Simulation summary

Crystal & Symmetry & System & Functional & Remark & Result & experiment \\
\hline
CdZn2S3 & R3m & (11-20) surface, 7.8 Å film & BLYP & - & calculated band gap 2.44 eV & - \\
tetragonal Rh8Ru & I4/mmm & - & DFT-PBEsol & - & lattice constant a 8.016 Å; lattice constant c 3.774 Å; density 12.66 g/cm³; mean distance to the nearest neighbour 2.645 Å; mean distance from Rh to its 12 nearest neighbours 2.673 Å & - \\
Ta3V3Nb & R-3 & - & DFT-HSE06 & doubtful: it relaxed to a cell whose proportions differ from the given one's by over 8% & calculated band gap 0.00 eV & - \\
triclinic ordered Ta1.6Nb0.4C & P-1 & neutral tantalum vacancy defect (VTa) (site 2 of 4), supercell of 30 atoms & BEEF-vdW & - & density of states within about 0.4 eV of the Fermi level 0.444 states/eV per atom & - \\
monoclinic Bi8S5SeTe6 & Pm & - & rev-vdW-DF2 & - & energy of mixing from Bi4Se3Te3 and Bi4S3Te3 in the R3m structure -2.748 meV/atom & - \\
trigonal Al4La3Si6 & P-3m1 & - & DFT-HSE06 & - & density of states within about 0.4 eV of the Fermi level 0.287 states/eV per atom & - \\
Co4Ga3Al & P4/mmm & (110) surface, 6.0 Å film & DFT (LDA) & - & density of states within about 0.2 eV of the Fermi level 0.948 states/eV per atom & - \\
orthorhombic CoGe2Y & Cmcm & (100)-oriented surface, film thickness 4.1 Å & DFT-PBEsol & - & surface energy 1.33 J/m2 & - \\
Y4SeS2 & R-3m & (11-20) surface, 9.6 Å film & DFT-HSE06 & - & calculated band gap 0.00 eV & - \\
trigonal AsCuMg & P3m1 & (11-20)-oriented surface, film thickness 4.1 Å & DFT-HSE06 & - & electron affinity 3.78 eV & - \\
orthorhombic GeHfMo & Pnma & (001)-oriented surface, film thickness 12.4 Å & HISS+SOC & - & work function 4.45 eV & - \\
monoclinic Ge8SSe3Te4 & Pm & bismuth replacing tellurium (BiTe) (site 4 of 4), site fraction 1/8 & r²SCAN+rVV10 & - & substitution energy 1.09 eV & - \\
monoclinic Pd2Pt4V & C2/m & neutral antisite palladium on the platinum sublattice (Pd_Pt) (next to 4 Pd, 6 Pt and 2 V), supercell of 28 atoms & SG4 & - & density of states within about 0.4 eV of the Fermi level 1.041 states/eV per atom & - \\
kappa-phase Mo4O3Zr9 & - & tantalum replacing zirconium (TaZr) (14-fold site), site fraction 1/18 & BEEF-vdW & - & density of states within about 0.4 eV of the Fermi level 0.717 states/eV per atom & - \\
trigonal Hf2N3V & P-3m1 & titanium replacing vanadium (Ti_V), site fraction 1/4 & DFT-PBEsol & doubtful & substitution energy -1.71 eV & - \\
Rb2AgTaS4 & Fddd & (010) surface, 6.8 Å film & DFT (LDA) & - & electron affinity 2.35 eV & - \\
WMo3P6As2 & Cm & - & DFT-PBEsol & - & formation energy -0.51 eV/atom & - \\
monoclinic GePt4Si2SnZr4 & Pm & - & DFT-HSE06 & - & lattice constant a 7.562 Å; lattice constant b 4.364 Å; lattice constant c 7.566 Å; density 9.826 g/cm³; mean distance to the nearest neighbour 2.628 Å; mean distance from Pt to its 8 nearest neighbours 2.674 Å & - \\
cubic ordered Mg0.75Cd0.25Se & P-43m & neutral cadmium vacancy defect (VCd), supercell of 32 atoms & DFT-HSE06 & - & calculated widest gap near the Fermi level 2.406 eV; calculated gap between filled and empty levels 0.000 eV; net spin moment of the cell 2 μB; largest spin moment on one atom 0.301 μB & - \\
tetragonal Ru2Ti3 & P4/mmm & (110)-oriented surface, film thickness 6.5 Å & DFT-r2SCAN & - & work function 4.47 eV & - \\
tetragonal SnVW & I4/mmm & (101)-oriented surface, film thickness 12.5 Å & DFT-r2SCAN & - & surface energy 2.14 J/m2 & - \\
orthorhombic CoPS & Pmn21 & neutral antisite cobalt on the sulfur sublattice (CoS), supercell of 24 atoms & DFT-PBEsol & - & calculated widest gap near the Fermi level 0.223 eV; calculated gap between filled and empty levels 0.000 eV & undoped CoPS (pyrite-type derivative, tetragonal): band gap = 0.4 eV (298 K) \\
cubic FeMn2Sn & F-43m & (110)-oriented surface, film thickness 8.4 Å & PET-OMat-S (machine-learned potential) & - & surface energy 1.32 J/m2 & - \\
Rb2CoO3 & Cmce & (001) surface, 13.0 Å film & DFT-HSE06 & not the ground state; doubtful: the cells may be in different spin or electronic states, so their differences needn't come from the stated change & calculated band gap 1.64 eV & - \\
BeGeN2 & - & slab model of the (110) surface, slab thickness of about 7 Å, indexed in the ordered cell, Be atoms nearest the surface replaced with Ca & DFT-r2SCAN & - & electron affinity 1.57 eV & - \\
LaNbMnGe2 & I-4m2 & (100) surface, 8.1 Å film & rev-vdW-DF2 & - & work function 4.04 eV & - \\
monoclinic Al5Co6Fe & C2/m & - & BEEF-vdW & - & density of states within about 0.4 eV of the Fermi level 0.461 states/eV per atom; spin polarisation near the Fermi level 21.52 %; largest spin moment on one atom 2.758 μB & - \\
LaRh2Pt3 & Cmmm & - & DFT-r2SCAN & - & lattice constant a 5.333 Å; lattice constant b 9.372 Å; lattice constant c 4.350 Å; density 14.21 g/cm³; mean distance to the nearest neighbour 2.738 Å; mean distance from Rh to its 8 nearest neighbours 2.670 Å & - \\
cubic CFe3Sn & Pm-3m & lead replacing tin (PbSn), site fraction 1/8 & PBEsol+DMFT & - & largest lasting moment of a d shell in the paramagnet 0.978 μB; largest instantaneous moment of a d shell 1.974 μB & - \\
L10 CoPt & - & calcium replacing platinum (CaPt), site fraction 1/16 & DFT-HSE06 & - & substitution energy 1.30 eV & - \\
trigonal C2Ga2NbZr3 & P3m1 & - & DFT-PBEsol & - & density of states within about 0.4 eV of the Fermi level 0.376 states/eV per atom & - \\
tetragonal CoPRh & P4/nmm & - & PET-OMat-S (machine-learned potential) & without LO-TO splitting & highest zone-center phonon 466 cm-1 & - \\